Simulation summary

When zirconium hafnium aluminum carbide (ZrHf₃Al₂C₂) in P3m1, #156 is calculated with vdW-DF2, the density of states within about 0.2 eV of the Fermi energy is 0.340 states/eV per atom.

We ran PBEsol on FeCo4Al3 in P4/mmm (on the lattice of FeCo4Ga3) and found that its average distance from each atom to its closest neighbor is 2.444 Å and its mean radius of the first coordination shell around the aluminum site is 2.588 Å.